DFT results

ScZnIn2 (P4/mmm) / MACE-MPA-0 (machine-learned potential) / elastic tensor component C44: 39.66 GPa / Poisson's ratio (Hill): 0.270 / longitudinal acoustic velocity (polycrystalline average): 3.954 km/s / polycrystalline shear wave velocity: 2.219 km/s / θ_D from the mean sound velocity: 266.9 K